Computed values

With r²SCAN+rVV10, we obtain for KAgCu2Cl4 in I222 an electrons per atom (filled shells, Cl 3p) of 5.6 and a band centre from the valence band top (filled shells, Cl 3p) of -4.22 eV. With r2SCAN, we obtain for Rb2AuNpO6 in I4/mmm an electrons per atom (filled shells, Rb 4p) of 6.0, a band centre from the valence band top (filled shells, Rb 4p) of -9.44 eV, an electrons per atom (filled shells, Au 5d) of 8.7, a band centre from the valence band top (filled shells, Au 5d) of -4.08 eV, an electrons per atom (filled shells, Np 6d) of 1.8 and a band centre from the valence band top (filled shells, Np 6d) of -3.89 eV. Calculations on Ba2PdSe in Cmcm with r²SCAN+rVV10 yield an electrons per atom (filled shells, Ba 5p) of 6.0, a band centre from the Fermi level (filled shells, Ba 5p) of -13.92 eV, an electrons per atom (filled shells, Pd 4d) of 9.7, a band centre from the Fermi level (filled shells, Pd 4d) of -2.28 eV, an electrons per atom (filled shells, Se 4p) of 5.4 and a band centre from the Fermi level (filled shells, Se 4p) of -3.16 eV. With r2SCAN, we obtain for Ce3Si2S8Cl in C2/c an electrons per atom (filled shells, Cl 3p) of 5.5 and a band centre from the valence band top (filled shells, Cl 3p) of -3.09 eV. Calculations on CsDyMo2O8 in P2/c with r2SCAN yield an electrons per atom (filled shells, O 2p) of 4.8 and a band centre from the valence band top (filled shells, O 2p) of -2.03 eV. Calculations on Zr4InGe7 in I-4m2 with r2SCAN yield an electrons per atom (filled shells, Zr 4d) of 3.2, a band centre from the Fermi level (filled shells, Zr 4d) of -2.52 eV, an electrons per atom (filled shells, In 5s) of 1.0, a band centre from the Fermi level (filled shells, In 5s) of -6.13 eV, an electrons per atom (filled shells, In 5p) of 2.0 and a band centre from the Fermi level (filled shells, In 5p) of -4.15 eV. Calculations on CdMnInBr5 in C2/c with r²SCAN+U+rVV10 yield an electrons per atom (filled shells, In 5p) of 0.8, an electrons per atom (filled shells, Br 4p) of 5.6 and a band centre from the valence band top (filled shells, Br 4p) of -2.26 eV. With r2SCAN, we obtain for Ca5In2Ga2 in Cmce an electrons per atom (filled shells, In 5s) of 1.6, a band centre from the Fermi level (filled shells, In 5s) of -5.20 eV, an electrons per atom (filled shells, In 5p) of 2.9, a band centre from the Fermi level (filled shells, In 5p) of -1.16 eV, an electrons per atom (filled shells, Ga 4s) of 1.5 and a band centre from the Fermi level (filled shells, Ga 4s) of -5.94 eV. Calculations on BaSm2NiO5 in Immm with r²SCAN+U yield an electrons per atom (filled shells, Ba 5p) of 5.9, a band centre from the valence band top (filled shells, Ba 5p) of -11.85 eV, an electrons per atom (filled shells, Sm 5d) of 1.3, a band centre from the valence band top (filled shells, Sm 5d) of -2.89 eV, an electrons per atom (filled shells, Ni 3d) of 8.2 and a band centre from the valence band top (filled shells, Ni 3d) of -2.86 eV. Calculations on TiRuIrPt in Pmmm with r2SCAN yield an electrons per atom (filled shells, Ti 3d) of 2.8, a band centre from the Fermi level (filled shells, Ti 3d) of -2.46 eV, an electrons per atom (filled shells, Ru 4d) of 7.3, a band centre from the Fermi level (filled shells, Ru 4d) of -2.51 eV, an electrons per atom (filled shells, Ir 5d) of 7.9 and a band centre from the Fermi level (filled shells, Ir 5d) of -3.20 eV. With r²SCAN+rVV10, we obtain for C9H9N in P21/c an electrons per atom (filled shells, C 2p) of 2.9, a band centre from the valence band top (filled shells, C 2p) of -4.10 eV, an electrons per atom (filled shells, H 1s) of 0.7, a band centre from the valence band top (filled shells, H 1s) of -5.12 eV, an electrons per atom (filled shells, N 2p) of 3.6 and a band centre from the valence band top (filled shells, N 2p) of -2.98 eV. With r2SCAN, we obtain for Li2AuGa in F-43m an electrons per atom (filled shells, Au 5d) of 9.6, a band centre from the Fermi level (filled shells, Au 5d) of -5.00 eV, an electrons per atom (filled shells, Ga 4s) of 1.4, a band centre from the Fermi level (filled shells, Ga 4s) of -6.48 eV, an electrons per atom (filled shells, Ga 4p) of 2.9 and a band centre from the Fermi level (filled shells, Ga 4p) of -2.60 eV. With r2SCAN, we obtain for Ti3Nb2In in P4/mmm an electrons per atom (filled shells, In 5p) of 2.5 and a band centre from the Fermi level (filled shells, In 5p) of -2.61 eV. With r2SCAN, we obtain for Ag2Zn(CO3)2 in R-3 an electrons per atom (filled shells, O 2p) of 4.9 and a band centre from the valence band top (filled shells, O 2p) of -4.11 eV. Calculations on Ir5InGa4 in P4/mmm with r2SCAN yield an electrons per atom (filled shells, Ir 5d) of 8.1, a band centre from the Fermi level (filled shells, Ir 5d) of -3.29 eV, an electrons per atom (filled shells, In 5s) of 0.9, a band centre from the Fermi level (filled shells, In 5s) of -7.35 eV, an electrons per atom (filled shells, In 5p) of 2.1 and a band centre from the Fermi level (filled shells, In 5p) of -4.71 eV. Calculations on Ba10MgMn6O24F2 in P1 with r²SCAN+U yield an electrons per atom (filled shells, Ba 5p) of 5.9, a band centre from the valence band top (filled shells, Ba 5p) of -11.75 eV, an electrons per atom (filled shells, Mn 3d) of 4.8, a band centre from the valence band top (filled shells, Mn 3d) of -4.59 eV, an electrons per atom (filled shells, O 2p) of 5.1 and a band centre from the valence band top (filled shells, O 2p) of -3.30 eV.